Simulation summary

Q: What does r2SCAN give for the (0 2 3) facet of Nb4SiC2 (space group Cmcm, #63)?
A: The γ_surf is 2.4 J m-2.

Q: What does HSEsol give for RbSn3As3 (space group Pnma, #62)?
A: The computed lowest direct bandgap is 1.26 eV, the computed Eg (with SOC) is 1.08 eV, the ρ is 5.31 g/cm3 and the E_compound − E_competing phases is -54 meV/atom.

Q: What does r2SCAN give for Ca2Pd3 (space group Immm, #71)?
A: The magnetic moment is 0.0 Bohr magnetons per atom.

Q: What does HSE06 give for CdGa4P4S (space group R3m)?
A: The computed band gap is 2.4 eV.

Q: What does r2SCAN give for lanthanum(III) tungstate (La2W3O12) (space group C2/c, #15)?
A: The direction-averaged CLTE at room temperature (full QHA with r2SCAN) is 6.5 ×10⁻⁶ K⁻¹ and the percentage of the positive CTE contribution offset by negative-Grüneisen modes at room temperature (r2SCAN) is 12 %.

Task: estimate the HSE06 result for CuMg2GaSe4 (space group I-42m).
Answer: computed band gap 2.2 eV

Task: estimate the HSE06+D3 result for In2AsP (space group I-42d).
Answer: computed lowest direct bandgap 1.09 eV, computed Eg (with SOC) 1.01 eV, ρ 5.36 g/cm3 and E_compound − E_competing phases 4 meV/atom

Task: estimate the the study of a defect (r²SCAN, against HSE06's band edges) result for Co replacing Ga in ordered Ga0.25Al1.75O3 (space group R-3, #148).
Answer: ΔEf of the defect at midgap under optimal growth conditions for its formation 0.18 eV

Task: estimate the r2SCAN result for the (1 1 2) facet of PrMgGe (space group P4/nmm, #129).
Answer: vacuum work function 3.4 eV

Q: What does r²SCANh give for Ti7Sn16SiO32 (space group I222, #23)?
A: The magnetic moment is 0.0 Bohr magnetons per atom.

Task: estimate the HSE06 with spin-orbit coupling where it matters, over all directions result for zinc orthogermanate (Zn2GeO4) (space group Pnma, #62).
Answer: effective mass of electrons 0.34 m_e

Task: estimate the r2SCAN result for dysprosium disulfide (DyS2) (space group P4/nmm, #129).
Answer: heat of formation -1.9 eV atom⁻¹

Q: What does r2SCAN give for gadolinium hydride oxide (GdHO) (space group F-43m, #216)?
A: The magnetic moment is 0.0 Bohr magnetons per atom.

Task: estimate the r2SCAN result for MoCo2 (space group Cmcm).
Answer: ρ 9.65 g/cm3, E_compound − E_competing phases 177 meV/atom, atomization energy per atom 4.85 eV atom⁻¹ and density of states at the Fermi level 0.55 per eV per atom

Task: estimate the r2SCAN result for the (001) surface of Pd2AuH2 (space group I4/mmm).
Answer: H2 adsorption energy ΔE_ads in the molecular state from r2SCAN -0.09 eV

Task: estimate the r²SCANh result for Au8Sc7VS16 (space group C2/m, #12).
Answer: atomic volume 22 A^3/atom

Task: estimate the r2SCAN result for the (0 1 0) facet of ZnTiNb2O8 (space group C2/c, #15) (on: cation).
Answer: adsorption energy for H2O bound to a cationic metal or metalloid centre -1.13 eV, adsorption energy for NH3 bound to a cationic metal or metalloid centre -1.30 eV and cation-site adsorption energy of H2O relative to that of NH3 0.17 eV

Task: estimate the r2SCAN result for Ca2Bi (space group I4/mmm, #139).
Answer: shear modulus G 27 GPa and tensile modulus 64 GPa

Q: What does r²SCAN+U give for Pt2CrTaO8 (space group Immm, #71)?
A: The shear modulus G is 93 GPa and the tensile modulus is 249 GPa.

Q: What does r2SCAN give for NaTbSe4 (space group P4/nbm, #125) (remark: 4f moments left out)?
A: The magnetic moment is 0.0 Bohr magnetons per atom.

Task: estimate the r²SCAN+rVV10 result for SrCdSbH (space group P3m1, #156).
Answer: heat of formation -0.7 eV atom⁻¹

Task: estimate the SCAN result for InIr2O6 (space group P2_1/m, #11).
Answer: atomic volume 11 A^3/atom

Task: estimate the r2SCAN result for PrNi2Ga3 (space group Cmcm, #63) (remark: 4f levels left out).
Answer: computed band gap 0.0 eV

Q: What does r2SCAN give for Cu16Fe8CrSi7Se32 (space group C2, #5) (remark: the magnetic order is undecided)?
A: The magnetic moment is 0.0 Bohr magnetons per atom.

Q: What does r2SCAN give for the (21-30) facet of Nb2ReMn3 (space group P6_3/mmc, #194)?
A: The vacuum work function is 3.9 eV.

Task: estimate the r2SCAN result for the (1 0 1) facet of SmRhBi (space group Pnma, #62).
Answer: γ_surf 0.9 J m-2

Task: estimate the r²SCAN+rVV10 result for the (001) surface of ScGeTe3 (space group P21/m).
Answer: vacuum work function 5.5 eV

Task: estimate the r²SCAN+rVV10 result for magnesium selenite (MgSeO3) (space group Pnma, #62).
Answer: heat of formation -1.8 eV atom⁻¹
Measurements on MgSeO3 (amorphous) find a formation enthalpy of -892.22 kJ/mol (298 K).

Task: estimate the derived from HSE06, and from the study of a defect (r²SCAN, against HSE06's band edges) result for Cr replacing Ga in gallium orthotantalate (GaTaO4) (space group Pnc2, #30).
Answer: absolute energy offset of the chromium acceptor level from the closer of the valence and conduction band edges 0.39 eV

Task: estimate the r²SCAN+rVV10 result for ScAuSi (space group P-6m2).
Answer: shear modulus G 76 GPa and tensile modulus 191 GPa

Task: estimate the r²SCAN+rVV10 result for TlCuTe (space group P-6m2, #187).
Answer: magnetic moment 0.0 Bohr magnetons per atom

Task: estimate the r2SCAN result for the O interstitial in ZnTi4N3 (space group P6_3/mmc, #194) (remark: with the framework broken).
Answer: binding energy of a single interstitial O atom 3.69 eV